DFT results

compound, symmetry, case, method, remark, result
wurtzite GaN, P63mc, "Al on Ga's site next to Mn on Ga's site, charge 0, spin 2, about Cs symmetry, nucleus: Ga with 4 N at 1.94 to 1.95 Å, 3.2 Å from the atom with the most spin, mean of 2 alike", HSE, "the sign means little, as η is near 1", quadrupole coupling eQVzz/h of ⁶⁹Ga -3.22 MHz; field-gradient asymmetry η 0.91
monoclinic Ga2O3, -, "complex formed by a substitutional Zn impurity at the Ga site and a substitutional Li impurity at the Ga site, charge 0, spin 1/2, on the Ga site with 4 O at a mean 1.84 Å and the Ga site with 4 O at a mean 1.84 Å, about C1 symmetry, nucleus: Ga with 4 O at 1.82 to 1.87 Å, 1.87 Å from the atom with the most spin", r²SCAN on HSE06 geometries, -, quadrupole coupling eQVzz/h of ⁶⁹Ga -16.8 MHz; net spin on the atom (in its Voronoi cell) -0.005 electrons